{"compound": "WCo7", "space_group": "No. 225", "method": "HSE12s", "mean density of states in a window of roughly ±0.2 eV centred on EF [states/eV per atom]": 0.265, "degree of spin polarisation around EF [%]": -8.10, "max. atomic spin moment ms [Bohr magnetons]": 2.396}
{"compound": "Ti3Ni2Al", "space_group": "No. 123", "method": "HSE06", "mean density of states in a window of roughly ±0.2 eV centred on EF [states/eV per atom]": 0.682}